First-principles data

## GeSe monolayer in contact with PdTe2
r²SCAN+rVV10 results
unrelaxed work of separation: 0.387 J/m²
spacing: 3.223 Å
work function of the contact: 4.789 eV
change of vacuum level on adding the sheet: -0.153 eV